First-principles data

Within PBEsol on HSE06 geometries, the complex formed by a Mg atom occupying a Si lattice site and a Ga atom occupying a Si lattice site in 4H-SiC (4H polytype, charge -1, spin 1, on the hexagonal site of Si and the quasi-cubic site of Si, about C1 symmetry, nucleus: C with 3 Si at 1.82 to 1.84 Å and 1 Mg at 2.10 Å, 3.33 Å from the atom with the most spin) (remark: the ground state is unsure) is found to have an A_iso(¹³C) of 4.50 MHz, an axial component b of the carbon-13 hyperfine tensor (A∥ = a + 2b) of 3.36 MHz and a net unpaired spin inside the atomic Voronoi polyhedron of 0.080 electrons.

Within RPBE, aluminum at the coincidence-site-lattice interface between ruthenium (0001) and titanium (0001) (area per solute 1.01 nm², surface cell ratio 16:13, relative rotation 13.9°, residual Ti strain 2.2% / 2.2%) (remark: not checked against measurements; an idealized interface, with no sites tried inside the Ti) is found to have an energy change on moving the solute from a substitutional site in bulk Ru to the most stable segregation site of -0.32 eV.

Within r2SCAN with semicore states, an O atom (bonded to 1 In and 3 Zn at 1.93 to 2.15 Å) in a-InZnO (In:Zn = 2:1) (non-defective cell, melt-quench realization 3) (remark: such values missed their lab check; a learned potential made the glass) is found to have an electric quadrupole coupling constant C_Q of the O-17 nucleus of -1.47 MHz.

Interstitial O at the threading screw (c-type) dislocation in AlN in P63mc (Burgers vector [0001], line along [0001], lowest core structure found, one defect per 10.0 Å of line) was studied in r2SCAN, where its dNN(O) at the dislocation core, q = 0 equals 1.74 Å, its Löwdin Q(O), core site, charge state 0 equals -0.83 e, its core-centre distance of the minimum-energy site, charge 0 equals 0.9 Å and its Voronoi excess volume, before segregation, of its most favourable core site at charge 0 equals 0.6 %.